{"compound": "Y at the (10-12)[1-210] symmetric tilt grain boundary in hcp Ru", "system": "substituting for Ru 2.9 Å from the boundary plane, one solute atom per 0.69 nm²", "method": "r2SCAN", "remark": "this method missed its lab check", "segregation energy from a substitutional site in bulk Ru (negative if bound) [eV]": -0.27}